Simulation summary

r2SCAN meta-GGA run on cubic Au (space group Fm-3m, no. 225), vacancy-mediated migration of Sb, substitutional on the Au site, paired with V_Au finished: Bader charge on Sb in the most stable configuration = 0.66 e, magnetic moment of Sb in the lowest-energy state = 0 μB, ground-state relaxation volume = -0.4 Å3, minimum Sb-Au distance in the ground state = 2.86 Å
r2SCAN meta-GGA run on cubic HfN (space group Fm-3m, no. 225), one extra Sb atom, kick-out configuration on an N site finished: Bader charge on Sb = -1.44 e, local magnetic moment on Sb = 0 μB, Ω_rel = 38.7 Å3, d_min(Sb-Hf) = 2.54 Å, d_min(Sb-N) = 3.15 Å
r2SCAN on r2SCAN+rVV10 geometries run on β-Si3N4(0001) with 6.0 NH2 and 6.0 NH per nm², Sb atom (in C4H12N2Sb; bonded to 2 N, and to N of the surface) of the adsorbed product of the step N-H* + Sb(NMe2)3 → N-Sb(NMe2)2* + HNMe2, coverage 0.67 per nm² (remark: the product may have lower forms; less sure, as electrons probably drifted into a level that the hole pulls down) finished: Bader charge on Sb in the core-hole state, including the charge of the hole = 1.86 e, increase in the adsorbate's Bader electron population with the core hole (an overestimate of the charge transfer) = 0.28
r2SCAN meta-GGA run on Sb interstitial in a-Ru37Ta37N26, relaxation started from the biggest holes in the network, averaged over sites (remark: a learned potential made the glass) finished: Bader effective charge of Sb at its stable site, positive for electron loss = -0.29 e, VB(Sb), relaxed site = 22.2 Å3, m_Sb at the local minimum = 0 μB, nearest-neighbour distance from Sb at its equilibrium position = 2.64 Å
r2SCAN meta-GGA run on Sb interstitial in a-Ta50C25N25, relaxation started from the biggest holes in the network, averaged over sites (remark: a learned potential made the glass) finished: Bader effective charge of Sb at its stable site, positive for electron loss = -0.42 e, VB(Sb), relaxed site = 21.9 Å3, m_Sb at the local minimum = 0 μB, nearest-neighbour distance from Sb at its equilibrium position = 2.43 Å
r2SCAN meta-GGA run on IrSi (space group Pnma), Sb migration by the vacancy mechanism, on Si's site, paired with a vacancy of Si, axes b < a < c finished: Bader charge on Sb at the saddle point = 0.80 e, magnetic moment of Sb at the transition state = 0 μB, V_rel (saddle point) = 6.8 Å3, minimum Sb-Ir distance at the transition state = 2.56 Å, minimum Sb-Si distance at the transition state = 2.81 Å
r2SCAN meta-GGA run on additional Sb atom in phosphosilicate glass (PSG) containing one P atom for every eight Si atoms, q = +2, ensemble mean over amorphous models, lowest-energy site in each (remark: the glass is a bond-switching model) finished: Bader charge on the Sb atom = 1.50 e, total spin magnetic moment = 1 μB
r2SCAN meta-GGA run on tetragonal WSi2 (space group I4/mmm, no. 139), Si-site Sb finished: Bader charge on Sb = -0.04 e, local magnetic moment on Sb = 0 μB, Ω_rel = 9.5 Å3, d_min(Sb-W) = 2.65 Å, d_min(Sb-Si) = 2.69 Å